Simulation summary

triclinic Bi$_{4}$O$_{7}$ (space group No. 2), (101) face
functional: r²SCAN+rVV10
remark: may be polar
surface energy per unit area: 0.76 J/m^2

orthorhombic AgCdGaTe$_{3}$ (space group No. 20), (100) face
functional: r²SCAN+rVV10
surface energy per unit area: 0.42 J/m^2

K3EuV2O8 (space group P21/m), (10-2) surface
functional: DFT (r2SCAN)
surface energy per unit area: 0.46 J/m^2

monoclinic MgHgF$_{4}$ (space group No. 14), (10-2) face
functional: DFT (r2SCAN)
surface energy per unit area: 0.63 J/m^2